First-principles data

cubic YAgHgCd (F-43m, #216); DFT (r2SCAN); 4d-projected electron count per Cd site in the occupied bands: 10; band center ε_4d − EF of occupied Cd states: -9.09 eV
tetragonal LiPaAsN (P4/nmm, #129); DFT (r2SCAN); 6d-projected electron count per Pa site in the occupied bands: 2.1; DOS-weighted average of E − E_VBM over occupied Pa 6d states: -4.20 eV; 5f-projected electron count per Pa site in the occupied bands: 1.6; DOS-weighted average of E − E_VBM over occupied Pa 5f states: -2.45 eV; 4s-projected electron count per As site in the occupied bands: 1.5; DOS-weighted average of E − E_VBM over occupied As 4s states: -10.30 eV
monoclinic Pt5P2 (C2/c, #15); DFT (r2SCAN); 5d-projected electron count per Pt site in the occupied bands: 8.8; band center ε_5d − EF of occupied Pt states: -3.89 eV; 3p-projected electron count per P site in the occupied bands: 3.4; band center ε_3p − EF of occupied P states: -5.93 eV
delafossite AgScO2; DFT (r2SCAN); 4d-projected electron count per Ag site in the occupied bands: 9.7; DOS-weighted average of E − E_VBM over occupied Ag 4d states: -2.85 eV; 3d-projected electron count per Sc site in the occupied bands: 1.2; DOS-weighted average of E − E_VBM over occupied Sc 3d states: -3.27 eV; 2p-projected electron count per O site in the occupied bands: 5.0; DOS-weighted average of E − E_VBM over occupied O 2p states: -2.92 eV
tetragonal CaCu2Al2 (I4/mmm, #139); DFT (r2SCAN); 3d-projected electron count per Cu site in the occupied bands: 9.7; band center ε_3d − EF of occupied Cu states: -3.49 eV; 3p-projected electron count per Al site in the occupied bands: 2.7; band center ε_3p − EF of occupied Al states: -2.58 eV
orthorhombic LaRh5As2 (Immm, #71); DFT (r2SCAN); 4s-projected electron count per As site in the occupied bands: 1.5; band center ε_4s − EF of occupied As states: -12.39 eV; 4p-projected electron count per As site in the occupied bands: 3.3; band center ε_4p − EF of occupied As states: -4.98 eV
Ti4RhCu (P4/mmm); DFT (r2SCAN); 3d-projected electron count per Ti site in the occupied bands: 2.9; band center ε_3d − EF of occupied Ti states: -1.51 eV; 4d-projected electron count per Rh site in the occupied bands: 8.3; band center ε_4d − EF of occupied Rh states: -3.47 eV; 3d-projected electron count per Cu site in the occupied bands: 9.7; band center ε_3d − EF of occupied Cu states: -3.44 eV
orthorhombic Sc6Cu5Zn (Cmmm, #65); DFT (r2SCAN); 3d-projected electron count per Sc site in the occupied bands: 2.0; band center ε_3d − EF of occupied Sc states: -1.86 eV; 3d-projected electron count per Cu site in the occupied bands: 9.7; band center ε_3d − EF of occupied Cu states: -3.35 eV; 3d-projected electron count per Zn site in the occupied bands: 9.9; band center ε_3d − EF of occupied Zn states: -7.34 eV
orthorhombic La2CuAs3O (Pnma, #62); DFT (r2SCAN); 4s-projected electron count per As site in the occupied bands: 1.6; band center ε_4s − EF of occupied As states: -10.83 eV; 4p-projected electron count per As site in the occupied bands: 3.5; band center ε_4p − EF of occupied As states: -2.96 eV; 2p-projected electron count per O site in the occupied bands: 4.7; band center ε_2p − EF of occupied O states: -4.41 eV
tetragonal CdZn(SCN)4 (I-4, #82); DFT (r2SCAN); 2p-projected electron count per N site in the occupied bands: 3.8; DOS-weighted average of E − E_VBM over occupied N 2p states: -3.54 eV; 3p-projected electron count per S site in the occupied bands: 4.3; DOS-weighted average of E − E_VBM over occupied S 3p states: -1.95 eV
tetragonal Nb2Ni2Sn (P4_2/mnm, #136); DFT (r2SCAN); 4d-projected electron count per Nb site in the occupied bands: 4.4; band center ε_4d − EF of occupied Nb states: -2.72 eV; 3d-projected electron count per Ni site in the occupied bands: 8.8; band center ε_3d − EF of occupied Ni states: -2.59 eV; 5s-projected electron count per Sn site in the occupied bands: 1.3; band center ε_5s − EF of occupied Sn states: -8.78 eV
tetragonal ZrTaGe2Sb2 (P4mm, #99); DFT (r2SCAN); 4d-projected electron count per Zr site in the occupied bands: 3.3; band center ε_4d − EF of occupied Zr states: -2.24 eV; 5d-projected electron count per Ta site in the occupied bands: 4.2; band center ε_5d − EF of occupied Ta states: -2.62 eV; 4s-projected electron count per Ge site in the occupied bands: 1.3; band center ε_4s − EF of occupied Ge states: -8.90 eV
monoclinic Tl2Ac2HfS6 (C2/m, #12); r2SCAN+rVV10; 5d-projected electron count per Hf site in the occupied bands: 2.5; 3p-projected electron count per S site in the occupied bands: 4.6; DOS-weighted average of E − E_VBM over occupied S 3p states: -2.12 eV
ZrIn2Sb (P4mm); DFT (r2SCAN); 5s-projected electron count per Sb site in the occupied bands: 1.5; band center ε_5s − EF of occupied Sb states: -9.52 eV; 5p-projected electron count per Sb site in the occupied bands: 3.4; band center ε_5p − EF of occupied Sb states: -3.29 eV
MnSiF6 (R-3); r2SCAN+U; 3d-projected electron count per Mn site in the occupied bands: 5.1; DOS-weighted average of E − E_VBM over occupied Mn 3d states: -1.18 eV; 3p-projected electron count per Si site in the occupied bands: 0.6; DOS-weighted average of E − E_VBM over occupied Si 3p states: -6.49 eV; 2p-projected electron count per F site in the occupied bands: 5.7; DOS-weighted average of E − E_VBM over occupied F 2p states: -4.22 eV
orthorhombic TiCuSi (Pnma, #62); DFT (r2SCAN); 3d-projected electron count per Ti site in the occupied bands: 3.0; band center ε_3d − EF of occupied Ti states: -1.83 eV; 3d-projected electron count per Cu site in the occupied bands: 9.6; band center ε_3d − EF of occupied Cu states: -4.12 eV; 3p-projected electron count per Si site in the occupied bands: 3.4; band center ε_3p − EF of occupied Si states: -3.64 eV
monoclinic Sc3Te2Se (C2/m, #12); DFT (r2SCAN); 4p-projected electron count per Se site in the occupied bands: 4.7; band center ε_4p − EF of occupied Se states: -5.45 eV
orthorhombic Co2(SeO3)F2 (Pnma, #62); r2SCAN+U; 2p-projected electron count per F site in the occupied bands: 5.7; DOS-weighted average of E − E_VBM over occupied F 2p states: -4.17 eV
monoclinic Rb3NaAu2Sb2 (Pm, #6); r2SCAN+rVV10; 5p-projected electron count per Sb site in the occupied bands: 4.3; DOS-weighted average of E − E_VBM over occupied Sb 5p states: -1.36 eV
TlAg3S2 (Pbcn); DFT (r2SCAN); 6s-projected electron count per Tl site in the occupied bands: 1.9; DOS-weighted average of E − E_VBM over occupied Tl 6s states: -4.93 eV; 6p-projected electron count per Tl site in the occupied bands: 1.1; 4d-projected electron count per Ag site in the occupied bands: 9.8; DOS-weighted average of E − E_VBM over occupied Ag 4d states: -3.68 eV; 3p-projected electron count per S site in the occupied bands: 4.9
tetragonal Ba2Pt4CuGe3 (P-4m2, #115); DFT (r2SCAN); 5p-projected electron count per Ba site in the occupied bands: 6.0; band center ε_5p − EF of occupied Ba states: -13.14 eV; 5d-projected electron count per Pt site in the occupied bands: 9.1; band center ε_5d − EF of occupied Pt states: -3.38 eV; 3d-projected electron count per Cu site in the occupied bands: 9.8; band center ε_3d − EF of occupied Cu states: -2.40 eV
orthorhombic La3AgN (Pnma, #62); r2SCAN+rVV10; 2p-projected electron count per N site in the occupied bands: 3.9; band center ε_2p − EF of occupied N states: -2.96 eV
Fe2Al (Pnma); DFT (r2SCAN); 3d-projected electron count per Fe site in the occupied bands: 6.8; band center ε_3d − EF of occupied Fe states: -2.68 eV; 3p-projected electron count per Al site in the occupied bands: 2.6; band center ε_3p − EF of occupied Al states: -3.87 eV
ScAgAu2Al2 (P-3m1); DFT (r2SCAN); 3p-projected electron count per Al site in the occupied bands: 2.5; band center ε_3p − EF of occupied Al states: -3.81 eV